First-principles data

r²SCAN gives GaLi5Ge2O8 [P2_1] a formation energy of -2.13 eV/atom. r²SCAN gives the (061) surface of HoGeSi [Cmcm] a workfunction of 4.36 eV.